{"formula": "SrCaNiSi", "sg": "R3m", "xc": "r2SCAN+rVV10", "hyperbolic bandwidth [eV]": 0.20, "mean imaginary part of the interband dielectric function from 800 to 2500 nm": 25}
{"formula": "Ca-Ir-In-Ga compound CaIrInGa", "sg": "Cmc2₁", "xc": "r2SCAN", "hyperbolic bandwidth [eV]": 0.00, "mean imaginary part of the interband dielectric function from 800 to 2500 nm": 26}
{"formula": "SrPt₂SnSb (strontium platinum tin antimonide)", "sg": "P4/nmm", "xc": "r2SCAN", "hyperbolic bandwidth [eV]": 0.00, "mean imaginary part of the interband dielectric function from 800 to 2500 nm": 25}
{"formula": "BaAg2", "sg": "P6/mmm", "xc": "r2SCAN", "hyperbolic bandwidth [eV]": 0.00, "mean imaginary part of the interband dielectric function from 800 to 2500 nm": 21}
{"formula": "Sr2Rh3PtBi4", "sg": "P-4m2", "xc": "r2SCAN+rVV10", "hyperbolic bandwidth [eV]": 0.00, "mean imaginary part of the interband dielectric function from 800 to 2500 nm": 32}
{"formula": "SrCu6Si4", "sg": "P-6m2", "xc": "r2SCAN", "hyperbolic bandwidth [eV]": 0.00, "mean imaginary part of the interband dielectric function from 800 to 2500 nm": 49}
{"formula": "Nb-V-Pt compound NbV₂Pt", "sg": "P4₂/mmc", "xc": "r2SCAN", "hyperbolic bandwidth [eV]": 0.00, "mean imaginary part of the interband dielectric function from 800 to 2500 nm": 64}
{"formula": "Ba₂PdPt₃As₄ (barium palladium platinum arsenide)", "sg": "P4̄m2", "xc": "r2SCAN", "hyperbolic bandwidth [eV]": 0.00, "mean imaginary part of the interband dielectric function from 800 to 2500 nm": 26}
{"formula": "Ba-Mg-Zn compound BaMg₄Zn", "sg": "Pmma", "xc": "r2SCAN", "hyperbolic bandwidth [eV]": 0.00, "mean imaginary part of the interband dielectric function from 800 to 2500 nm": 37}
{"formula": "SrNiPN", "sg": "P4/nmm", "xc": "r2SCAN", "hyperbolic bandwidth [eV]": 0.45, "mean imaginary part of the interband dielectric function from 800 to 2500 nm": 3.9}
{"formula": "Y2Cu3Zn4Al", "sg": "P-4m2", "xc": "r2SCAN", "hyperbolic bandwidth [eV]": 0.00, "mean imaginary part of the interband dielectric function from 800 to 2500 nm": 37}
{"formula": "YSnGe (yttrium tin germanide)", "sg": "Cmcm", "xc": "r2SCAN", "hyperbolic bandwidth [eV]": 0.00, "mean imaginary part of the interband dielectric function from 800 to 2500 nm": 28}